{"compound": "AuAg5In2", "space_group": "Pbam", "method": "r²SCAN+D3(BJ)-ATM", "DOS within ~0.4 eV of E_F [states/eV per atom]": 0.273}
{"compound": "Cd5ZnSTe5", "space_group": "P3m1", "system": "neutral Cd vacancy (site 3 of 5), 36-atom supercell, referenced to the pure elements", "method": "r²SCAN+D4", "remark": "doubtful: it includes the strain energy of another functional's geometry", "energy of formation [eV]": 3.01}
{"compound": "ordered Cs1.5K0.5S", "space_group": "P-4m2", "system": "neutral K vacancy, supercell of 24 atoms", "method": "DFT-r2SCAN", "average outward displacement of the defect's nearest neighbors [Å]": 0.210, "largest atomic shift in the host crystal [Å]": 0.220}
{"compound": "Ca2Mg3Ag", "space_group": "P63/mmc", "system": "Hg substitutional on Ag, 1 out of 6", "method": "DFT (LDA)", "DOS within ~0.4 eV of E_F [states/eV per atom]": 0.617}
{"compound": "Ce4B3C5", "space_group": "Pmm2", "method": "DFT-HSE06", "DOS within ~0.4 eV of E_F [states/eV per atom]": 0.330}
{"compound": "TaS2H", "space_group": "R3m", "system": "two-dimensional structure, 4-layer slab", "method": "HSE12", "remark": "doubtful", "IP [eV]": 6.89}
{"compound": "CaAuAs", "space_group": "P31m", "system": "Si substitutional on As (next to 3 Au and 6 Ca), 1 out of 9", "method": "DFT-PBEsol", "DOS within ~0.4 eV of E_F [states/eV per atom]": 0.212}
{"compound": "Mn2Ru4SbAs", "space_group": "P4/mmm", "method": "DFT (LDA)", "DOS within ~0.4 eV of E_F [states/eV per atom]": 0.681, "electron spin polarization in an energy window around E_F [%]": 61.00, "largest atomic spin magnetic moment [μB]": 3.329, "magnetocrystalline anisotropy energy (positive for an easy axis) [meV atom⁻¹]": 0.099, "MCA energy density (+ easy axis, − easy plane) [MJ/m³]": 1.141, "m_L (most magnetic element) [μB]": 0.048}